Simulation summary

optB88-vdW gives Al2SiO5 (space group No. 63) (remark: doubtful: it includes the strain energy of another functional's geometry) a total-energy difference E − E_P-1 of 94.62 meV/atom.